r2SCAN+rVV10 predicts that PtRhTe₆ (R-3) has a resistivity times mean free path along worst axis of 28.3 ×10⁻¹⁶ Ω m².
DFT-r2SCAN predicts that Ti3Ta2Nb2 (C2/m) has a unscreened plasma energy of free electrons of 5.32 eV, a least unscreened plasma energy over polarisations of 4.58 eV, a lowest plasmon of 13.69 eV, a plasmonic quality −ε1/ε2 at 633 nm of 0.37, a sunlight absorbed by an opaque piece of 34 % and a daylight through a 10 nm film of 32 %.
r2SCAN+U gives NpAm₆O₁₂ (R-3) a sizes of spin moments (with spin-orbit coupling, Np) of 1.91 μB, a sizes of spin moments (with spin-orbit coupling, Am) of 5.03 μB and a net spin moment (with spin-orbit coupling) of 35.87 μB per formula unit.
DFT-r2SCAN predicts that Ca₂MnPt₃Ge₄ (P-4m2) has a mean Bader basin volume (Ca) of 13.7 Å³, a mean Bader basin volume (Mn) of 13.9 Å³, a mean Bader basin volume (Pt) of 25.2 Å³ and a mean Bader basin volume (Ge) of 17.8 Å³.